Calculated properties

## Li4Cu3MnO8 (R-3m)
r2SCAN+U results
occupation n_3d per Cu atom: 9.1
mean energy of the filled copper 3d states measured from the Fermi level: -4.94 eV
occupation n_3d per Mn atom: 4.8
mean energy of the filled manganese 3d states measured from the Fermi level: -5.05 eV
occupation n_2p per O atom: 5.1
mean energy of the filled oxygen 2p states measured from the Fermi level: -3.70 eV

## Ca4AsAt5 (C2/m)
r2SCAN+rVV10 results
occupation n_4s per As atom: 1.8
band center ε_4s − E<sub>VBM</sub> of occupied As states: -8.87 eV
occupation n_4p per As atom: 5.0
band center ε_4p − E<sub>VBM</sub> of occupied As states: -0.61 eV
occupation n_6p per At atom: 5.7
band center ε_6p − E<sub>VBM</sub> of occupied At states: -2.23 eV

## SnCoTb (#62)
DFT-r2SCAN results
occupation n_5d per Tb atom: 2.3
mean energy of the filled terbium 5d states measured from the Fermi level: -2.18 eV
occupation n_3d per Co atom: 7.8
mean energy of the filled cobalt 3d states measured from the Fermi level: -2.18 eV
occupation n_5s per Sn atom: 1.3
mean energy of the filled tin 5s states measured from the Fermi level: -7.93 eV

## CaMg3In2 (C2/m)
DFT-r2SCAN results
occupation n_5s per In atom: 1.6
mean energy of the filled indium 5s states measured from the Fermi level: -5.53 eV
occupation n_5p per In atom: 3.4
mean energy of the filled indium 5p states measured from the Fermi level: -1.96 eV

## TiNbNi2Si4 (P4mm)
DFT-r2SCAN results
occupation n_3p per Si atom: 2.9
mean energy of the filled silicon 3p states measured from the Fermi level: -3.90 eV

## CaAu2Zn5 (Immm)
DFT-r2SCAN results
occupation n_5d per Au atom: 9.8
mean energy of the filled gold 5d states measured from the Fermi level: -5.05 eV
occupation n_3d per Zn atom: 10
mean energy of the filled zinc 3d states measured from the Fermi level: -7.52 eV

## Sr<sub>2</sub>SiN<sub>2</sub> (#64)
DFT-r2SCAN results
occupation n_3p per Si atom: 2.0
mean energy of the filled silicon 3p states measured from the Fermi level: -3.78 eV
occupation n_2p per N atom: 4.6
mean energy of the filled nitrogen 2p states measured from the Fermi level: -3.28 eV

## RhRb<sub>4</sub>SbCl<sub>12</sub> (#123)
r2SCAN+rVV10 results
occupation n_5p per Sb atom: 2.2
occupation n_3p per Cl atom: 5.5
band center ε_3p − E<sub>VBM</sub> of occupied Cl states: -3.01 eV

## La<sub>2</sub>B<sub>2</sub>C<sub>3</sub> (#12)
DFT-r2SCAN results
occupation n_5d per La atom: 1.6
band center ε_5d − E<sub>VBM</sub> of occupied La states: -2.94 eV
occupation n_4f per La atom: 0.2
band center ε_4f − E<sub>VBM</sub> of occupied La states: -1.66 eV
occupation n_2p per B atom: 2.3
occupation n_2p per C atom: 3.4

## C<sub>14</sub>H<sub>14</sub>Cl<sub>2</sub>N<sub>4</sub>O<sub>4</sub> (#14)
r2SCAN+rVV10 results
occupation n_2p per N atom: 3.9
band center ε_2p − E<sub>VBM</sub> of occupied N states: -5.07 eV
occupation n_3p per Cl atom: 5.1
band center ε_3p − E<sub>VBM</sub> of occupied Cl states: -3.63 eV

## PdAgAs<sub>2</sub>O<sub>7</sub> (#5)
DFT-r2SCAN results
occupation n_4p per As atom: 1.2
band center ε_4p − E<sub>VBM</sub> of occupied As states: -6.21 eV
occupation n_2p per O atom: 4.9
band center ε_2p − E<sub>VBM</sub> of occupied O states: -4.10 eV

## Pd<sub>6</sub>BP (#148)
DFT-r2SCAN results
occupation n_4d per Pd atom: 9.2
mean energy of the filled palladium 4d states measured from the Fermi level: -3.15 eV
occupation n_2p per B atom: 2.3
mean energy of the filled boron 2p states measured from the Fermi level: -4.86 eV
occupation n_3p per P atom: 3.4
mean energy of the filled phosphorus 3p states measured from the Fermi level: -5.33 eV

## BaGeV<sub>2</sub>O<sub>8</sub> (#147)
DFT-r2SCAN results
occupation n_5p per Ba atom: 6.0
band center ε_5p − E<sub>VBM</sub> of occupied Ba states: -10.09 eV
occupation n_4s per Ge atom: 0.5
band center ε_4s − E<sub>VBM</sub> of occupied Ge states: -7.38 eV
occupation n_4p per Ge atom: 0.8
band center ε_4p − E<sub>VBM</sub> of occupied Ge states: -4.68 eV

## C10H20N4O4S (P-1)
r2SCAN+rVV10 results
occupation n_2p per N atom: 3.8
band center ε_2p − E<sub>VBM</sub> of occupied N states: -5.61 eV
occupation n_3p per S atom: 4.4
band center ε_3p − E<sub>VBM</sub> of occupied S states: -1.16 eV

## Y6Ag5 (Immm)
DFT-r2SCAN results
occupation n_4d per Y atom: 2.1
mean energy of the filled yttrium 4d states measured from the Fermi level: -1.73 eV
occupation n_4d per Ag atom: 9.7
mean energy of the filled silver 4d states measured from the Fermi level: -5.31 eV

## Ni<sub>15</sub>MnGe<sub>4</sub> (#123)
DFT-r2SCAN results
occupation n_3d per Mn atom: 5.7
mean energy of the filled manganese 3d states measured from the Fermi level: -2.64 eV
occupation n_3d per Ni atom: 8.9
mean energy of the filled nickel 3d states measured from the Fermi level: -2.09 eV
occupation n_4s per Ge atom: 1.5
mean energy of the filled germanium 4s states measured from the Fermi level: -9.82 eV

## SnIn<sub>2</sub>GeBr<sub>6</sub> (#99)
r2SCAN+rVV10 results
occupation n_4s per Ge atom: 1.9
band center ε_4s − E<sub>VBM</sub> of occupied Ge states: -7.62 eV
occupation n_4p per Ge atom: 1.7
occupation n_4p per Br atom: 5.3
band center ε_4p − E<sub>VBM</sub> of occupied Br states: -3.78 eV

## CdRuGd<sub>4</sub> (#216)
DFT-r2SCAN results
occupation n_4d per Cd atom: 9.9
mean energy of the filled cadmium 4d states measured from the Fermi level: -8.81 eV

## Au3Sb2 (R-3m)
DFT-r2SCAN results
occupation n_5d per Au atom: 9.6
mean energy of the filled gold 5d states measured from the Fermi level: -4.70 eV
occupation n_5s per Sb atom: 1.9
mean energy of the filled antimony 5s states measured from the Fermi level: -9.31 eV
occupation n_5p per Sb atom: 3.4
mean energy of the filled antimony 5p states measured from the Fermi level: -3.57 eV

## Ru<sub>4</sub>La<sub>2</sub>Ge<sub>3</sub>P (#99)
DFT-r2SCAN results
occupation n_4s per Ge atom: 1.3
mean energy of the filled germanium 4s states measured from the Fermi level: -9.26 eV
occupation n_4p per Ge atom: 2.7
mean energy of the filled germanium 4p states measured from the Fermi level: -3.44 eV
occupation n_3p per P atom: 3.4
mean energy of the filled phosphorus 3p states measured from the Fermi level: -4.70 eV

## WNiRh2 (I4/mmm)
DFT-r2SCAN results
occupation n_5d per W atom: 4.8
mean energy of the filled tungsten 5d states measured from the Fermi level: -3.35 eV
occupation n_3d per Ni atom: 8.8
mean energy of the filled nickel 3d states measured from the Fermi level: -1.79 eV
occupation n_4d per Rh atom: 8.2
mean energy of the filled rhodium 4d states measured from the Fermi level: -3.25 eV

## Ga<sub>2</sub>VTi (#123)
DFT-r2SCAN results
occupation n_4p per Ga atom: 2.4
mean energy of the filled gallium 4p states measured from the Fermi level: -3.64 eV

## AgCu<sub>4</sub>La<sub>5</sub> (#123)
DFT-r2SCAN results
occupation n_4d per Ag atom: 9.7
mean energy of the filled silver 4d states measured from the Fermi level: -5.10 eV

## NiCaSi<sub>2</sub> (#194)
DFT-r2SCAN results
occupation n_3d per Ni atom: 8.9
mean energy of the filled nickel 3d states measured from the Fermi level: -2.78 eV
occupation n_3p per Si atom: 3.2
mean energy of the filled silicon 3p states measured from the Fermi level: -3.75 eV

## Fe<sub>3</sub>Sr<sub>2</sub>O<sub>3</sub>S<sub>2</sub> (#55)
DFT-r2SCAN results
occupation n_3d per Fe atom: 6.3
band center ε_3d − E<sub>VBM</sub> of occupied Fe states: -3.19 eV
occupation n_2p per O atom: 5.3
band center ε_2p − E<sub>VBM</sub> of occupied O states: -4.73 eV
occupation n_3p per S atom: 5.2
band center ε_3p − E<sub>VBM</sub> of occupied S states: -3.74 eV

## BaMo2O2(P2O7)2 (P21/c)
r2SCAN+U results
occupation n_5p per Ba atom: 5.9
band center ε_5p − E<sub>VBM</sub> of occupied Ba states: -10.52 eV
occupation n_4d per Mo atom: 3.5
band center ε_4d − E<sub>VBM</sub> of occupied Mo states: -4.44 eV
occupation n_3p per P atom: 1.1
band center ε_3p − E<sub>VBM</sub> of occupied P states: -6.02 eV

## niobium pyrophosphate (#4)
DFT-r2SCAN results
occupation n_4d per Nb atom: 2.7
band center ε_4d − E<sub>VBM</sub> of occupied Nb states: -5.38 eV
occupation n_3p per P atom: 1.0
band center ε_3p − E<sub>VBM</sub> of occupied P states: -8.43 eV
occupation n_2p per O atom: 4.8
band center ε_2p − E<sub>VBM</sub> of occupied O states: -6.17 eV

## Sr2GeBr6 (P21/c)
r2SCAN+rVV10 results
occupation n_4s per Ge atom: 2.0
band center ε_4s − E<sub>VBM</sub> of occupied Ge states: -5.96 eV
occupation n_4p per Ge atom: 1.7
occupation n_4p per Br atom: 5.6
band center ε_4p − E<sub>VBM</sub> of occupied Br states: -2.26 eV

## Zn<sub>3</sub>Ag<sub>2</sub>Cu (#12)
DFT-r2SCAN results
occupation n_3d per Cu atom: 9.8
mean energy of the filled copper 3d states measured from the Fermi level: -3.14 eV
occupation n_4d per Ag atom: 9.9
mean energy of the filled silver 4d states measured from the Fermi level: -5.40 eV
occupation n_3d per Zn atom: 10
mean energy of the filled zinc 3d states measured from the Fermi level: -7.81 eV

## thallium tetrafluoroaluminate (#123)
DFT-r2SCAN results
occupation n_2p per F atom: 5.7
band center ε_2p − E<sub>VBM</sub> of occupied F states: -3.11 eV

## Au<sub>3</sub>Ba (#47)
DFT-r2SCAN results
occupation n_5p per Ba atom: 6.0
mean energy of the filled barium 5p states measured from the Fermi level: -13.91 eV
occupation n_5d per Au atom: 9.8
mean energy of the filled gold 5d states measured from the Fermi level: -4.27 eV

## Pd<sub>3</sub>BaSb (#74)
DFT-r2SCAN results
occupation n_5p per Ba atom: 6.0
mean energy of the filled barium 5p states measured from the Fermi level: -13.70 eV
occupation n_4d per Pd atom: 9.5
mean energy of the filled palladium 4d states measured from the Fermi level: -2.78 eV
occupation n_5s per Sb atom: 1.5
mean energy of the filled antimony 5s states measured from the Fermi level: -10.21 eV